Within r²SCAN, Li3In in I4/mmm (on the lattice of Pd3In) is found to have a DOS near E_F (about ±0.2 eV) of 0.336 states/eV per atom, an average v_F of 9.208 10⁵ m/s, an elastic stiffness c11 of 41.49 GPa, an elastic stiffness c12 of 45.30 GPa, an elastic stiffness c13 of 44.09 GPa and an elastic stiffness c33 of 37.10 GPa.
cubic Ru3Si in Fm-3m, cubic was studied in r²SCAN+SOC, where its DOS near E_F (about ±0.2 eV) equals 0.924 states/eV per atom, its maximum site-projected spin moment equals 1.690 μ_B and its maximum magnitude of the site-projected orbital moment equals 0.064 μ_B.
trigonal ordered Si0.5Ge0.125Sn0.375 in P3m1, trigonal (+1.6% biaxial strain parallel to (0001), zero out-of-plane strain) was studied in WC, where its DOS near E_F (about ±0.2 eV) equals 0.034 states/eV per atom.
Within HISS, monoclinic CoNiAuAgSn4 in Cm, monoclinic is found to have a DOS near E_F (about ±0.2 eV) of 0.339 states/eV per atom.
Within GFN1-xTB (tight binding), 1T-TiSe2 (pressure: 4 GPa, input cell: octahedrally coordinated 1T) is found to have a DOS near E_F (about ±0.2 eV) of 2.096 states/eV per atom and an average v_F of 0.570 10⁵ m/s.
Within HSE, monoclinic Pt3Cu4Sn in C2/m, monoclinic (lattice parameters set to Pt3Pd4Sn values) is found to have a DOS near E_F (about ±0.2 eV) of 0.244 states/eV per atom.
Within HISS, tetragonal Al5PtPd2 in I4/mmm, tetragonal is found to have a DOS near E_F (about ±0.2 eV) of 0.160 states/eV per atom.
Within optPBE-vdW, Nb2WAl in P4/mmm is found to have a DOS near E_F (about ±0.2 eV) of 0.774 states/eV per atom, an average v_F of 3.126 10⁵ m/s, a modulus of rigidity (Hill average) of 70.33 GPa, a Young's modulus (Voigt–Reuss–Hill average) of 186.4 GPa, an elastic stiffness c11 of 247.3 GPa and an elastic stiffness c12 of 155.0 GPa.
Ag in Fm-3m (+0.75% biaxial strain in the (110) plane) was studied in r²SCAN, where its DOS near E_F (about ±0.2 eV) equals 0.259 states/eV per atom, its average v_F equals 14.70 10⁵ m/s, its strain energy per atom equals 0.726 meV/atom and its mean in-plane stress (negative in compression) equals 1.081 GPa.
Within r²SCAN, tetragonal HfPd2In in P4/mmm, tetragonal ((001) in-plane biaxial strain of +1.6%) is found to have a DOS near E_F (about ±0.2 eV) of 0.502 states/eV per atom, an average v_F of 4.032 10⁵ m/s, a strain energy per atom of 5.743 meV/atom and a mean in-plane stress (negative in compression) of 3.090 GPa.
Mg6LaSc in P4/mmm was studied in HSE, where its DOS near E_F (about ±0.2 eV) equals 0.421 states/eV per atom.
hexagonal UCoGa in P-62m, hexagonal was studied in GGA-PBEsol, where its DOS near E_F (about ±0.2 eV) equals 1.414 states/eV per atom, its spin polarization near the Fermi level equals 49.08 % and its maximum site-projected spin moment equals 1.031 μ_B.
tetragonal ZrPt4Au4 in I4/mmm, tetragonal (+0.75% shear, axes [100] and [001]) was studied in r²SCAN, where its DOS near E_F (about ±0.2 eV) equals 0.246 states/eV per atom, its strain energy per atom equals 0.185 meV/atom and its shear stress equals 0.484 GPa.
Within SG4, Mg3Cu4Al in I4/mmm is found to have a DOS near E_F (about ±0.2 eV) of 0.239 states/eV per atom.
Within HSE, delta-TaN in Fm-3m is found to have a DOS near E_F (about ±0.2 eV) of 0.311 states/eV per atom and an average v_F of 12.06 10⁵ m/s.
cubic TiCoCuAl in F-43m, cubic was studied in GGA-PBEsol, where its DOS near E_F (about ±0.2 eV) equals 0.882 states/eV per atom, its average v_F equals 2.490 10⁵ m/s, its modulus of rigidity (Hill average) equals 68.96 GPa, its Young's modulus (Voigt–Reuss–Hill average) equals 182.7 GPa, its elastic stiffness c11 equals 224.5 GPa and its elastic stiffness c12 equals 147.8 GPa.
Within v2-sregTM, cubic CrCo3S4 in P-43m, cubic ((001) in-plane biaxial strain of +1%) (remark: doubtful: the average over energy may be far from the value at the Fermi level itself, and can even change the other way) is found to have a DOS near E_F (about ±0.2 eV) of 0.895 states/eV per atom.
cubic HfPd7 in Fm-3m, cubic (at 4.5 gigapascals) was studied in GGA-PBEsol, where its DOS near E_F (about ±0.2 eV) equals 0.881 states/eV per atom.
Within rev-vdW-DF2, Nb4Ag in I4/m is found to have a DOS near E_F (about ±0.2 eV) of 0.923 states/eV per atom.
tetragonal In2AlSb3 in I4/mmm, tetragonal (under uniaxial strain of +1.5% in the [110] direction) was studied in OFR2, where its DOS near E_F (about ±0.2 eV) equals 0.607 states/eV per atom.
orthorhombic VO2 in Fmm2, orthorhombic (lattice parameters set to TaO2 values) was studied in r²SCAN, where its DOS near E_F (about ±0.2 eV) equals 0.176 states/eV per atom, its average v_F equals 3.169 10⁵ m/s, its spin polarization near the Fermi level equals 96.46 % and its maximum site-projected spin moment equals 0.955 μ_B.
Within HSE, orthorhombic CsMg2Pb2As3 in Pmmm, orthorhombic is found to have a DOS near E_F (about ±0.2 eV) of 0.092 states/eV per atom.
tetragonal ScTiN2 in P4/mmm, tetragonal (lattice parameters set to ScZrN2 values) was studied in WC, where its DOS near E_F (about ±0.2 eV) equals 0.349 states/eV per atom and its average v_F equals 5.546 10⁵ m/s.
Within r²SCAN, Hf6CrSn2 in P-62m (+2.4% biaxial strain in the (10-10) plane) is found to have a DOS near E_F (about ±0.2 eV) of 0.733 states/eV per atom, a strain energy per atom of 5.722 meV/atom and a mean in-plane stress (negative in compression) of 2.937 GPa.